hybrid DFT (HSE06) predicts that Sc on Zr's site next to interstitial H in monoclinic ZrO2 (P21/c) (charge -1, spin 1/2, about C1 symmetry, nucleus: Sc with 7 O at 2.09 to 2.23 Å and 1 H at 2.27 Å, part of the defect, 4.18 Å from the atom with the most spin) (remark: transition-metal guests' couplings missed their lab check; this charge is never the stable one) has an isotropic ⁴⁵Sc hyperfine coupling a of 1.22 MHz and an axial ⁴⁵Sc hyperfine coupling b (A∥ = a + 2b) of 0.44 MHz.
hybrid DFT (HSE06) predicts that F on O's site next to Sc on Mg's site in MgO (Fm-3m) (charge 0, spin 1, about Cs symmetry, nucleus: Sc with 5 O at 2.19 to 2.26 Å and 1 F at 2.34 Å, part of the defect and with the most spin) (remark: transition-metal guests' couplings missed their lab check; the ground state is unsure; the orbital term is left out, and may be large) has an isotropic ⁴⁵Sc hyperfine coupling a of 75.7 MHz and an axial ⁴⁵Sc hyperfine coupling b (A∥ = a + 2b) of -19.1 MHz.